hydroxylated monoclinic ZrO2(-111) surface (4.5 bridging OH/nm²), surface Zr atom (bonded to 7 O, and to F of the adsorbate; 1.6 Å below the adsorbate-free surface's top heavy atom) beside intact adsorbed WF6, at a coverage of 0.75/nm²
functional: PBEsol ΔSCF on r²SCAN+rVV10 geometries
remark: its lab check passed, but had no case like this; a bond of the surface opens; less sure for a transition metal in a compound
Zr 3d5/2 CLS relative to the substrate component: 0.43 eV